r²SCAN gives P_Ta in a-Ta75Si25 (mean over sites) (remark: not checked against measurements; a learned potential made the glass; only 2 sites gave a value; sites were chosen for an easy hop of the host's atom) an E_b(solute–V_Ta), neighbouring pair, positive for attraction of -0.09 eV, a ΔE‡ for the hop into a neighboring Ta vacancy of 0.92 eV and a relative activation energy for vacancy hopping vs Ta (barrier difference less binding) of 0.55 eV.
r²SCAN+rVV10 predicts that the reaction CoCp(CO)2 → Co(C5H5)(CO)* + CO* (dissociative adsorption) on pristine Cu(110) surface (1.08 nm² cell) (remark: a structure isn't fully relaxed) has a net charge of the reacting Cu atom from Bader analysis of the transition state of 0.15 e, a net charge of the reacting Co atom from Bader analysis of the transition state of 0.58 e and a net charge of the reacting C atom from Bader analysis of the transition state of 0.76 e.
r²SCAN predicts that C on O's site next to interstitial Cu in alpha-quartz SiO2 [P3221] (net spin 1 μB at charge 0 and 0 μB at charge -1, in a metastable form at charge 0) (remark: such energies were too low in their lab check) has a vertical PL energy, conduction band electron captured by the defect at q = 0 of 1.82 eV, a vertical defect-to-conduction-band transition energy, initial charge -1 of 4.13 eV, a vertical emission energy for radiative hole capture at charge state -1 of 2.48 eV and an E_abs for hole photoemission to the valence band from q = 0 (vertical) of 4.79 eV.
r²SCAN on HSE06 geometries predicts that a Co_C center in C [Fd-3m] (charge -2, spin 3/2, about Td symmetry, nucleus: C with 4 C at 1.54 Å, 4.62 Å from the atom with the most spin, mean of 4 alike) (remark: in a test radical the isotropic part was over 25% off the all-electron value) has a carbon-13 contact hyperfine coupling of 2.05 MHz and an anisotropic ¹³C HFC A_aniso (A∥ = A_iso + 2A_aniso) of 0.14 MHz.
r²SCAN on HSE06 geometries gives the P_Si–V_Hf center in HfSiO4 [I4_1/amd] (charge 0, spin 1/2, about C1 symmetry, nucleus: O with 1 Si at 1.63 Å and 2 Hf at 2.10 to 2.33 Å, 2.76 Å from the atom with the most spin) (remark: this charge is never the stable one; in a test radical the isotropic part was over 25% off the all-electron value) a ¹⁷O isotropic hyperfine coupling constant of -8.05 MHz and an anisotropic ¹⁷O hyperfine coupling constant b (A∥ = a + 2b) of -7.20 MHz.
ωB97X-D3(BJ) predicts that the pre-reaction complex of the gas-phase oxidative addition RhCl3 + Cl2 → RhCl5 (singlet) has a scissile Cl–Cl bond distance of 1.98 Å, a Mayer bond order of the Cl-Cl bond cleaved in the reaction of 1.08, a Rh–Cl bond length (shorter bond formed by the reaction) of 2.46 Å, a MBO of the shorter Rh–Cl bond formed by the reaction of 0.38, a Rh–Cl distance for the longer bond formed in the reaction of 3.56 Å and a bond order from Mayer analysis of the longer Rh–Cl bond formed on going from reactants to products of 0.03.
r²SCAN predicts that the 12 Zn atoms in amorphous In-Zn oxide (In:Zn = 5:1) (defect-free, quenched sample 6) (remark: not checked against measurements; a learned potential made the glass) has a standard deviation of per-atom Zn 1s binding-energy shifts in the initial-state approximation of 0.23 eV, a minimum initial-state Zn 1s binding energy shift relative to the mean of -0.43 eV and a max. initial-state Zn 1s BE shift (vs. the mean of these Zn atoms) of 0.30 eV.
HSE06-D3(BJ)//r²SCAN+rVV10 gives the etch step (*Ge)2GeF2 + Cl2(g) → (*Ge)GeClF2 + *GeCl (Cl2 breaking the Ge-Ge back bond; once the site has reacted with 1 F2) on Ge(111) with every top Ge atom bearing a single F (1.25 nm² cell) (remark: not checked against measurements; an adsorbed atom starts beneath the surface) a pre-reaction adsorption energy, negative for a bound state of -0.22 eV and a ΔE_rxn (separated reactants → product, most favourable site found) of -1.57 eV.